First-principles data

[RPBE//rev-vdW-DF2] reaction Ru(chd)(CO)3* + O* → Ru(cyclo[CH2CHCHCHCHCH])(CO)3* + OH* on Ru(10-11), chd: 1,3-cyclohexadiene (remark: a lower path, on which other bonds change too, may exist): activation barrier with respect to the separately adsorbed reactants = 1.74 eV
[r²SCAN+rVV10//rev-vdW-DF2] MoCl5* + B* → MoCl4* + BCl* on Mo(321) (remark: the same calculation in rev-vdW-DF2 missed its lab check; the barrier may be far too high, as the path may not begin at the reactant's lowest pose; further bonds break past the saddle): activation barrier with respect to the separately adsorbed reactants = 1.35 eV